{"formula": "InGaZnO4", "sg": "P2/m", "case": "Sn_In-v_Zn complex, Ga and Zn ordered in rows, charge -1, on the In site with 6 O at 2.17 to 2.23 Å, atom: O with 1 Sn at 2.02 Å and 2 In at 2.12 to 2.13 Å, 2.0 Å from the defect", "xc": "r2SCAN ΔSCF", "remark": "such values missed their lab check", "O 1s core-level shift relative to the same site in the perfect crystal [eV]": -0.58, "O 1s BE shift referenced to the mean over O sites in the pristine host [eV]": -0.81, "O 1s initial-state CLS vs. the equivalent site in defect-free bulk [eV]": -0.58, "screening contribution to the O 1s binding-energy shift with respect to the corresponding site in the pristine crystal [eV]": 0.00}